* GaGeTi(010) slab (Cmcm, #63): RPBE (remark: on (010), O next to Ti, H to Ge and Ti) RPBE activation energy for H2O dissociation from the gas phase 0.85 eV, RPBE activation energy for H2O* dissociation 1.10 eV, H2O dissociation TS energy (RPBE) 0.85 eV
* AsIn3Se2(011) slab (Immm, #71): RPBE (remark: on (011), O next to In, H to Se) RPBE activation energy for H2O dissociation from the gas phase 0.86 eV, RPBE activation energy for H2O* dissociation 1.00 eV, H2O dissociation TS energy (RPBE) 0.863 eV, dissociative chemisorption energy of H2O with fragments on neighbouring sites at the RPBE level 0.75 eV
* Ti3MnCo4 (R-3m), (01-18) surface: RPBE (remark: on (01−18), with the saddle 0.28 eV below the gas) RPBE activation energy for H2O dissociation from the gas phase 0.00 eV
* AuNb2Ta(001) slab (Cmmm, #65): RPBE (remark: on (001), next to Nb) RPBE activation energy for H2O dissociation from the gas phase 0.89 eV, RPBE activation energy for H2O* dissociation 0.99 eV, H2O dissociation TS energy (RPBE) 0.885 eV, dissociative chemisorption energy of H2O with fragments on neighbouring sites at the RPBE level -1.09 eV
* Bi2NiTi4(110) slab (I4/mcm, #140): RPBE (remark: on (110), with the saddle 0.08 eV below the gas) RPBE activation energy for H2O dissociation from the gas phase 0.00 eV
* GeSiTi(010) slab (Cmcm, #63): RPBE (remark: on (010), O next to Ge, H to Ge and Ti) RPBE activation energy for H2O dissociation from the gas phase 1.15 eV, RPBE activation energy for H2O* dissociation 1.21 eV, H2O dissociation TS energy (RPBE) 1.146 eV
* Fe2Mn3Si3(0001) slab (P63/mcm, #193): RPBE (remark: on (0001), O next to Fe, H to Fe and Mn) RPBE activation energy for H2O dissociation from the gas phase 0.36 eV, RPBE activation energy for H2O* dissociation 0.89 eV, H2O dissociation TS energy (RPBE) 0.36 eV
* Ge2Ni7Zn6(110) slab (Fd-3m, #227): RPBE (remark: on the Ni3Zn3Ge side of (110), O next to Zn, H to Ni) RPBE activation energy for H2O dissociation from the gas phase 0.68 eV, RPBE activation energy for H2O* dissociation 0.85 eV, H2O dissociation TS energy (RPBE) 0.68 eV
* Ni3Si (Pm-3m), (111) surface: RPBE (remark: on (111), next to Ni) RPBE activation energy for H2O dissociation from the gas phase 0.75 eV, H2O dissociation TS energy (RPBE) 0.747 eV, dissociative chemisorption energy of H2O with fragments on neighbouring sites at the RPBE level 0.18 eV
* Cu5As2 (Ibam), (110) surface: RPBE (remark: on (110), next to Cu) RPBE activation energy for H2O dissociation from the gas phase 1.07 eV, RPBE activation energy for H2O* dissociation 1.32 eV, H2O dissociation TS energy (RPBE) 1.071 eV, dissociative chemisorption energy of H2O with fragments on neighbouring sites at the RPBE level 0.59 eV
* Sc5MgGa3 (P63/mcm), (10-10) surface: RPBE (remark: on the Sc2Ga side of (10−10), with the saddle 0.44 eV below the gas) RPBE activation energy for H2O dissociation from the gas phase 0.00 eV
* Nb3Ni(111) slab (Pm-3n, #223): RPBE (remark: on (111), with the saddle 0.29 eV below the gas) RPBE activation energy for H2O dissociation from the gas phase 0.00 eV
* CoGe4Ni3(012) slab (P21/m, #11): RPBE (remark: on (012), O next to Ge, H to Co) RPBE activation energy for H2O dissociation from the gas phase 0.79 eV, RPBE activation energy for H2O* dissociation 0.87 eV, H2O dissociation TS energy (RPBE) 0.79 eV
* vysotskite (PdS) (P42/m), (121) surface: RPBE (remark: on (121), O next to Pd, H to S) RPBE activation energy for H2O dissociation from the gas phase 0.53 eV, RPBE activation energy for H2O* dissociation 1.04 eV, H2O dissociation TS energy (RPBE) 0.525 eV, dissociative chemisorption energy of H2O with fragments on neighbouring sites at the RPBE level 0.19 eV
* CaInPt(210) slab (Pnma, #62): RPBE (remark: on (210), with the saddle 0.25 eV below the gas) RPBE activation energy for H2O dissociation from the gas phase 0.00 eV
* Fe3GeNi12(001) slab (P4/mmm, #123): RPBE (remark: on the Ni side of (001), next to Ni) RPBE activation energy for H2O dissociation from the gas phase 0.62 eV, RPBE activation energy for H2O* dissociation 0.73 eV, H2O dissociation TS energy (RPBE) 0.616 eV, dissociative chemisorption energy of H2O with fragments on neighbouring sites at the RPBE level -0.25 eV
* AlFe3Zr2(0001) slab (P63/mmc, #194): RPBE (remark: on the Zr side of (0001), next to Zr) RPBE activation energy for H2O dissociation from the gas phase 0.04 eV, RPBE activation energy for H2O* dissociation 0.61 eV, H2O dissociation TS energy (RPBE) 0.04 eV, dissociative chemisorption energy of H2O with fragments on neighbouring sites at the RPBE level -1.52 eV
* GaN2Ti3(10-10) slab (P63/mmc, #194): RPBE (remark: on (10−10), with the saddle 0.09 eV below the gas) RPBE activation energy for H2O dissociation from the gas phase 0.00 eV
* cubic zirconium mononitride(100) slab: RPBE (remark: on (100), with the saddle 0.05 eV below the gas) RPBE activation energy for H2O dissociation from the gas phase 0.00 eV
* Pt4Cu3Ge (I4/mmm), (114) surface: RPBE (remark: on (114), O next to Ge, H to Pt) RPBE activation energy for H2O dissociation from the gas phase 0.90 eV, RPBE activation energy for H2O* dissociation 1.03 eV, H2O dissociation TS energy (RPBE) 0.90 eV
* B4C4Nb7(001) slab (Immm, #71): RPBE (remark: on (001), O next to Nb, H to C and Nb) RPBE activation energy for H2O dissociation from the gas phase 0.43 eV, RPBE activation energy for H2O* dissociation 0.69 eV, H2O dissociation TS energy (RPBE) 0.432 eV
* InPt2Sb(10-10) slab (P-6m2, #187): RPBE (remark: on the In side of (10−10), O next to In, H to Pt) RPBE activation energy for H2O dissociation from the gas phase 0.78 eV, RPBE activation energy for H2O* dissociation 0.97 eV, H2O dissociation TS energy (RPBE) 0.782 eV, dissociative chemisorption energy of H2O with fragments on neighbouring sites at the RPBE level 0.04 eV
* Fe2Ni(131) slab (Cmcm, #63): RPBE (remark: on (131), O next to Fe, H to Fe and Ni) RPBE activation energy for H2O dissociation from the gas phase 0.57 eV, RPBE activation energy for H2O* dissociation 0.78 eV, H2O dissociation TS energy (RPBE) 0.574 eV, dissociative chemisorption energy of H2O with fragments on neighbouring sites at the RPBE level -0.53 eV
* Ga3MgTi5(10-10) slab (P63/mcm, #193): RPBE (remark: on the Ti2Ga side of (10−10), with the saddle 0.26 eV below the gas) RPBE activation energy for H2O dissociation from the gas phase 0.00 eV